| crystal | method | remark | result |
|---|---|---|---|
| MoNb in contact with HfO$_2$ | r2SCAN | a learned potential made the glass; this method failed a lab check: effective work function on HfO₂ | effective work function 3.809 eV |
| interface of Al$_{0.5625}$Ga$_{0.4375}$As$_{0.3125}$P$_{0.6875}$ with In$_{0.3125}$Ga$_{0.6875}$As$_{0.25}$P$_{0.75}$, (001) orientation, at the in-plane lattice constant of GaAs | HSE06 + SOC | - | electron barrier from the first layer into the second 0.109 eV; hole barrier from the first layer into the second -0.208 eV; theoretical first layer's gap 1.830 eV; theoretical second layer's gap 1.732 eV |